1. monoclinic zirconia in P21/c, zirconium monovacancy (V_Zr), spin-polarized, total moment 1 μB at charge state -1 and 0 μB at charge state -2, not the lowest-energy structure but a metastable one at charge state -1: HSE06 hybrid DFT (remark: one charge is never the lowest (negative U); such barriers missed their lab check, and real ones can be far lower) classical activation energy for electron capture at charge -1, from the CC diagram 0.74 eV, Marcus barrier for electron capture in charge state -1 0.43 eV